formula, space group, method, calculated energy band gap [eV]
AgZr₇O₁₆, P1, HSE06, 1.46